Computed values

1. a-SiO2 with an OH site density of 4.1 sites/nm², bis(cyclopentadienyl)cobalt adsorbed on a full inhibitor layer of (dimethylamino)trimethylsilane (bound by SiMe3(NMe2) + H* → SiC3H9* + C2H7N; 2.8 per nm²), less one molecule per cell,, simulation cell cross-section 1.45 nm²: HSE06-D3(BJ)//r2SCAN+rVV10 (remark: not checked against measurements; one patch of a glass that a learned potential made; the slab has a lower form) molecular adsorption energy (negative if bound) -0.77 eV
2. the reaction 4/3 CoAl(s) + [CoCl2]2(g) → 10/3 Co(s) + 2/3 [AlCl3]2(g): optB88-vdW//rev-vdW-DF2 (remark: this method missed its lab check, putting depositions too far uphill) electronic energy change of the reaction, ΔE -4.69 eV, Gibbs reaction energy at 200 °C, all gases at 1 bar each -4.16 eV, Gibbs reaction energy at 300 °C, all gases at 1 bar each -4.06 eV, Gibbs reaction energy at 400 °C, all gases at 1 bar each -3.96 eV